Simulation summary

compound, symmetry, case, functional, remark, surface energy [J/m2]
intermetallic PdZn5(110) slab, Amm2, film thickness 5.8 Å, PBEsol, -, 1.29
NaLuPo2(11-20) slab, R-3m, film thickness 4.4 Å, r2SCAN, -, 0.37
thorium germanide (Th2Ge), I4/mcm, "(101) slab, film thickness 4.6 Å", SevenNet-0 (machine-learned potential), -, 0.95
monoclinic Pt3Si(110) slab, -, film thickness 13.6 Å, r2SCAN+SOC, doubtful: it includes the strain energy of another functional's geometry, 1.52
MgCd4Se2Te3(11-20) slab, R3m, film thickness 6.7 Å, HSE03, doubtful: it includes the strain energy of another functional's geometry, 0.29
intermetallic Y8IrZn2(110) slab, C2/m, film thickness 14.5 Å, N12, doubtful: it includes the strain energy of another functional's geometry, 1.20
intermetallic Ti3Ni2(110) slab, P4/mmm, film thickness 8.4 Å, r2SCAN, -, 1.72
LaNi4Zn2, I4/mmm, "(100) surface, 9.3 Å film", HSE06, doubtful: it includes the strain energy of another functional's geometry, 1.44